- gaseous NiOI, name: iodooxonickel: r2SCAN-D4//ωB97X-D3(BJ) (remark: the doublet is spin-contaminated, so the true gap may differ much) electronic energy of the doublet relative to the quartet 0.43 eV